DFT results

strontium zinc oxysulfide (SrZnOS) (space group P63mc, No. 186) by HSE06 => theoretical least direct gap 3.82 eV, theoretical band gap with spin-orbit coupling 3.79 eV